Relaxed structures from a DFT study of Hf(CpH)(NH2)Cl2 adsorbed on Hf/N-terminated HfN(100)

They can include metastable forms and reference structures, such as a clean host or a free molecule. Learned potentials proposed many of the starting structures, and made any amorphous part.

A slab (C5Cl2H8Hf41N41), relaxed in rev-vdW-DF2 with the first 40 atoms held:
97
Lattice="10.1277 0 0 0 10.1277 0 0 0 25" pbc="T T F"
N 0.01 0 6
Hf 5.074 0 6
N 3.048 1.013 6
Hf 8.112 1.013 6
Hf 1.023 2.026 6
N 6.087 2.026 6
Hf 4.061 3.038 6
N 9.125 3.038 6
N 2.035 4.051 6
Hf 7.099 4.051 6
Hf 0.01 5.064 6
N 5.074 5.064 6
Hf 3.048 6.077 6
N 8.112 6.077 6
N 1.023 7.089 6
Hf 6.087 7.089 6
N 4.061 8.102 6
Hf 9.125 8.102 6
Hf 2.035 9.115 6
N 7.099 9.115 6
Hf 0.01 0 8.265
N 5.074 0 8.265
Hf 3.048 1.013 8.265
N 8.112 1.013 8.265
N 1.023 2.026 8.265
Hf 6.087 2.026 8.265
N 4.061 3.038 8.265
Hf 9.125 3.038 8.265
Hf 2.035 4.051 8.265
N 7.099 4.051 8.265
N 0.01 5.064 8.265
Hf 5.074 5.064 8.265
N 3.048 6.077 8.265
Hf 8.112 6.077 8.265
Hf 1.023 7.089 8.265
N 6.087 7.089 8.265
Hf 4.061 8.102 8.265
N 9.125 8.102 8.265
N 2.035 9.115 8.265
Hf 7.099 9.115 8.265
Hf 5.058 0.012 10.518
Hf 8.146 1.019 10.525
Hf 4.026 3.025 10.528
Hf 7.114 4.039 10.52
Hf 0.02 5.034 10.527
Hf 3.031 6.06 10.529
Hf 6.084 7.09 10.514
Hf 9.138 8.116 10.515
Hf 2.025 9.151 10.52
N 0.014 -0.001 10.576
N 3.05 1.012 10.552
Hf 1.02 2.026 10.649
N 6.085 2.026 10.561
N 9.124 3.037 10.556
N 2.031 4.05 10.556
N 5.074 5.054 10.559
N 8.119 6.078 10.561
N 1.021 7.09 10.561
N 4.048 8.103 10.555
N 7.1 9.12 10.561
Hf 6.093 2.026 12.695
Hf 5.074 5.069 12.698
Hf 8.103 6.082 12.698
Hf 1.022 7.096 12.71
Hf 4.071 8.086 12.69
Hf 7.083 9.108 12.695
N 8.081 0.999 12.803
N 4.083 3.042 12.81
Hf 9.082 3.06 12.821
Hf 2.049 4.096 12.81
N 7.069 4.068 12.797
N 10.122 5.092 12.798
N 3.058 6.104 12.822
N 6.085 7.087 12.84
N 9.11 8.084 12.802
N 2.053 9.104 12.764
N 5.094 10.119 12.814
Hf 3.089 0.991 12.854
N 1.025 2.02 12.932
Hf 10.106 10.097 12.882
H 1.417 8.17 14.824
N 2.982 1.028 15.127
Hf 0.976 1.903 15.102
H 9.029 9.703 15.141
C 10.114 9.834 15.337
Cl 8.891 3.164 15.411
Cl 2.148 4.138 15.453
H 2.987 0.123 15.616
H 3.709 1.603 15.565
H 10.045 7.635 15.648
C 0.667 8.452 15.604
C 0.197 0.496 16.65
C 1.39 8.617 16.917
H 9.432 0.912 17.139
H 2.046 7.852 17.333
C 1.069 9.797 17.486
H 1.416 10.122 18.47

A slab (C5Cl2H8Hf41N41), relaxed in rev-vdW-DF2 with the first 40 atoms held:
97
Lattice="10.1277 0 0 0 10.1277 0 0 0 25" pbc="T T F"
N 0.01 0 6
Hf 5.074 0 6
N 3.048 1.013 6
Hf 8.112 1.013 6
Hf 1.023 2.026 6
N 6.087 2.026 6
Hf 4.061 3.038 6
N 9.125 3.038 6
N 2.035 4.051 6
Hf 7.099 4.051 6
Hf 0.01 5.064 6
N 5.074 5.064 6
Hf 3.048 6.077 6
N 8.112 6.077 6
N 1.023 7.089 6
Hf 6.087 7.089 6
N 4.061 8.102 6
Hf 9.125 8.102 6
Hf 2.035 9.115 6
N 7.099 9.115 6
Hf 0.01 0 8.265
N 5.074 0 8.265
Hf 3.048 1.013 8.265
N 8.112 1.013 8.265
N 1.023 2.026 8.265
Hf 6.087 2.026 8.265
N 4.061 3.038 8.265
Hf 9.125 3.038 8.265
Hf 2.035 4.051 8.265
N 7.099 4.051 8.265
N 0.01 5.064 8.265
Hf 5.074 5.064 8.265
N 3.048 6.077 8.265
Hf 8.112 6.077 8.265
Hf 1.023 7.089 8.265
N 6.087 7.089 8.265
Hf 4.061 8.102 8.265
N 9.125 8.102 8.265
N 2.035 9.115 8.265
Hf 7.099 9.115 8.265
Hf 8.072 1.008 10.521
Hf 1.04 2.015 10.518
Hf 4.072 2.997 10.542
Hf 7.083 4.038 10.518
Hf 0.006 5.068 10.514
Hf 3.055 6.093 10.51
Hf 6.078 7.126 10.515
Hf 9.111 8.114 10.516
Hf 2.069 9.132 10.527
N 0.003 0.004 10.562
N 3.046 1.008 10.565
N 6.085 2.029 10.552
N 9.127 3.031 10.557
N 2.04 4.054 10.557
N 5.071 5.068 10.561
N 8.098 6.079 10.56
N 1.025 7.101 10.56
N 4.063 8.104 10.564
N 7.098 9.118 10.567
Hf 5.068 0.007 10.663
Hf 9.13 3.055 12.691
Hf 2.029 4.07 12.693
Hf 5.07 5.074 12.695
Hf 8.118 6.074 12.697
Hf 1.009 7.088 12.697
Hf 0.002 10.124 12.693
N 8.136 1.022 12.784
N 0.989 2.04 12.793
N 4.046 3.076 12.831
N 7.107 4.081 12.817
N 0.007 5.069 12.844
N 3.035 6.058 12.789
N 6.095 7.075 12.776
Hf 4.032 8.068 12.83
N 9.141 8.096 12.804
N 2.002 9.106 12.807
Hf 7.129 9.098 12.832
Hf 3.004 1.026 12.867
Hf 6.109 2.068 12.858
N 5.074 0.003 12.962
H 1.94 1.712 14.883
N 6.417 1.854 15.094
Hf 4.936 0.209 15.18
H 7.39 1.565 15.242
C 2.762 1.158 15.364
Cl 4.11 7.835 15.354
Cl 7.214 9.024 15.429
H 6.246 2.67 15.683
H 4.023 3.033 15.761
H 1.987 9.306 16.021
C 3.743 2.03 16.076
C 2.292 0.149 16.436
H 1.436 0.546 17.031
C 4.162 1.356 17.24
C 3.558 0.087 17.29
H 4.96 1.695 17.904
H 3.712 9.494 18.092

A slab (C5Cl2H8Hf41N41), relaxed in rev-vdW-DF2 with the first 40 atoms held:
97
Lattice="10.1277 0 0 0 10.1277 0 0 0 25" pbc="T T F"
N 0.01 0 6
Hf 5.074 0 6
N 3.048 1.013 6
Hf 8.112 1.013 6
Hf 1.023 2.026 6
N 6.087 2.026 6
Hf 4.061 3.038 6
N 9.125 3.038 6
N 2.035 4.051 6
Hf 7.099 4.051 6
Hf 0.01 5.064 6
N 5.074 5.064 6
Hf 3.048 6.077 6
N 8.112 6.077 6
N 1.023 7.089 6
Hf 6.087 7.089 6
N 4.061 8.102 6
Hf 9.125 8.102 6
Hf 2.035 9.115 6
N 7.099 9.115 6
Hf 0.01 0 8.265
N 5.074 0 8.265
Hf 3.048 1.013 8.265
N 8.112 1.013 8.265
N 1.023 2.026 8.265
Hf 6.087 2.026 8.265
N 4.061 3.038 8.265
Hf 9.125 3.038 8.265
Hf 2.035 4.051 8.265
N 7.099 4.051 8.265
N 0.01 5.064 8.265
Hf 5.074 5.064 8.265
N 3.048 6.077 8.265
Hf 8.112 6.077 8.265
Hf 1.023 7.089 8.265
N 6.087 7.089 8.265
Hf 4.061 8.102 8.265
N 9.125 8.102 8.265
N 2.035 9.115 8.265
Hf 7.099 9.115 8.265
Hf 8.121 0.982 10.522
Hf 1.012 2.009 10.523
Hf 4.061 3.043 10.517
Hf 7.108 4.066 10.514
Hf 0.002 5.103 10.533
Hf 3.032 6.086 10.523
N 1.027 7.088 10.546
Hf 6.121 7.091 10.518
Hf 1.998 9.099 10.527
Hf 5.086 10.119 10.52
N 0.004 -0.001 10.556
N 3.046 1.004 10.559
N 6.095 2.028 10.561
N 9.123 3.039 10.561
N 2.027 4.05 10.56
N 5.072 5.072 10.564
N 8.113 6.078 10.572
N 4.064 8.101 10.557
Hf 9.127 8.099 10.648
N 7.098 9.111 10.557
Hf 3.054 1.017 12.698
Hf 6.078 2.03 12.697
Hf 9.129 3.03 12.696
Hf 2.039 4.041 12.7
Hf 5.07 5.061 12.709
Hf 4.06 8.106 12.688
Hf 0.03 0.038 12.808
N 5.045 0.016 12.8
N 8.1 1.033 12.794
N 1.031 2.049 12.815
N 4.063 3.038 12.843
N 7.086 4.028 12.795
N 0.023 5.034 12.825
N 3.073 6.071 12.818
N 6.063 7.087 12.761
N 2.06 9.126 12.808
Hf 7.05 9.139 12.814
Hf 8.1 6.039 12.88
Hf 1.058 7.076 12.856
N 9.115 8.103 12.939
H 8.318 4.907 14.977
H 5.758 6.458 15.111
N 1.015 7.21 15.111
Hf 9.074 7.978 15.114
C 7.909 5.896 15.292
Cl 0.053 0.133 15.446
Cl 6.862 9.193 15.422
H 6.031 4.724 15.468
H 1.707 7.876 15.471
H 1.156 6.334 15.624
C 6.402 5.756 15.679
C 8.615 6.35 16.581
H 9.529 5.804 16.864
C 6.349 6.088 17.148
C 7.57 6.406 17.614
H 5.418 6.125 17.715
H 7.783 6.694 18.645
